Simulation summary

PBEsol gives Mn4NiPd3 (I4/mmm) (remark: not the ground state) an enthalpy of mixing ΔH_mix from the P4/mmm end members MnPd and MnNi of 36.87 meV per atom.
r2SCAN+D3(BJ) predicts that a 2D form of Hf3 S2 Se8 Zr2 (Cm, #8) (number of layers: 1) has a cleaving energy of 0.34 J m-2.
LDA gives the (010) surface of Cu2 Ni1 O3 (Pmmn, #59) (d_slab = 14.0 Å) (remark: not the ground state; doubtful: it includes the strain energy of another functional's geometry) an E_surf of 1.09 J m-2.
PBEsol predicts that Be substituting for In (11-fold site) in Pt2In3 (P-3m1) (1 in 18) (remark: doubtful) has an energy of substitution of 0.78 eV.